Computed values

At the RPBE on rescaled r2SCAN geometries level, a freestanding 0.73-nm-thick (100)-oriented thin film of osmium monosilicide (OsSi) (Pm-3m) (5-layer slab, Si-terminated on both sides) (remark: this method missed its lab check on elements' work functions) shows a WF of 4.95 eV.
At the r2SCAN level, a freestanding nanowire (growth direction [100], diameter 0.59 nm) of purple plague (AuAl2) (Fm-3m) (Al6Au3 per period, 9 atoms in total) (remark: this method missed its lab check on elements' work functions; partly reconstructed from the ideal cut; magnetic here, unlike the bulk, perhaps spuriously) shows a WF of 4.12 eV.
At the PBEsol on rescaled r2SCAN geometries level, a freestanding nanowire (growth direction [100], diameter 1.36 nm) of titanium disilicide (TiSi2) (Cmcm) (Ti12Si24 per period, 36 atoms in total) (remark: this method missed its lab check on elements' work functions) shows a WF of 4.65 eV.
According to r2SCAN+rVV10, initially bare Rh(111), after adsorbing 8.0 F per nm² (0.75 nm² cell) (remark: r2SCAN+rVV10's magnetism here may be an artefact; this method missed its lab check on level shifts) has a work function (WF) of 7.23 eV and a work function shift with respect to the unmodified surface of 1.99 eV.
At the r2SCAN level, a freestanding 0.72-nm-thick (0001)-oriented thin film of tantalum nitride (TaN) (P-6m2) (thickness 5 atomic layers, two Ta-terminated surfaces, plus an ordered top-side F adlayer, areal density 6.7 at./nm²) (remark: this method missed its lab check on elements' work functions; magnetic here, unlike the bulk, perhaps spuriously; not relaxed again in its lowest spin state) shows an electron work function W, mean of the top and bottom sides of 4.84 eV.
At the RPBE on rescaled r2SCAN geometries level, a freestanding 0.42-nm-thick (100)-oriented thin film of intermetallic Cu3Al (Pmmn) (2-layer slab, cell setting with a shorter than b) (remark: this method missed its lab check on elements' work functions) shows a WF of 4.44 eV.
According to RPBE on rescaled r2SCAN geometries, a free-standing 0.66 nm thick (112) film of NbP (I41md) (6 atomic layers, unlike faces with the top one Nb-terminated, with 3.4 Cl atoms/nm² adsorbed in an ordered layer on the top face) (remark: this method missed its lab check on elements' work functions) has an electron work function W, mean of the top and bottom sides of 4.48 eV.
At the rev-vdW-DF2//r2SCAN+rVV10 level, initially clean Mo(211) after adsorption of 4.1 N atoms per nm² (0.97 nm^2 surface supercell) (remark: a rebuilt layer, which a real surface needn't reach; r2SCAN+rVV10 missed its lab check on level shifts; r2SCAN+rVV10's magnetism here may be an artefact) shows a work function (WF) of 4.59 eV and a work function shift with respect to the unmodified surface of 0.24 eV.